crystal; space group; theory; log moment slope with log volume; hydrostatic bulk modulus [GPa]
ScZrTi; P-3m1, trigonal; r²SCAN; 0.49; 82.6
CrNiRuAl; F-43m; r²SCAN; 0.71; 205
Ti5TaSb2; P-4m2, tetragonal; r²SCAN; 1.32; 131
Ta4MnPt5; P4/mmm, tetragonal; r²SCAN; 0.54; 243
MnNiZn2; I4/mmm, tetragonal; r²SCAN; 0.92; 113
Y3Ni8Rh; R-3m, rhombohedral; r²SCAN; 2.23; 147
Ti5VCo6; Immm, orthorhombic; r²SCAN; 1.67; 167
PdCr2S4; Fd-3m, cubic; r²SCAN; 0.86; 97.7
Ti3Pd2; P4/mmm, tetragonal; r²SCAN; 1.57; 151
MnRhAs2; P-3m1, trigonal; r²SCAN; 0.58; 110
V5WAl2; P-4m2, tetragonal; r²SCAN; 10.4; 173
Sc2MgCo2; Immm, orthorhombic; r²SCAN; 3.06; 82.4